Within PBE0, Ba7Ca8Ni(O2)16 in P1 is found to have a formation energy per atom of -1.83 eV/atom.